Computed values

Calculations on C38H40Cl6N6O2S2 (space group P-1) (at p = 0.5 GPa) with HSE06+D3(BJ) (remark: doubtful) yield an average electron effective mass of 1.04 m₀.